rev-vdW-DF2 predicts that Cu(hfac)(vtms) adsorbed on Al/Cu-terminated θ-CuAl2(101) (hfac: hexafluoroacetylacetonate, vtms: vinyltrimethylsilane, SiC5H12) (remark: some starts fell apart, so it may be short-lived) has a longest C-Si bond length in the adsorbate of 1.89 angstrom, a longest O-C bond length in the adsorbate of 1.36 angstrom, an intramolecular Cu–O bond length of the adsorbed species of 2.09 angstrom and a longest C-F bond length in the adsorbate of 1.37 angstrom.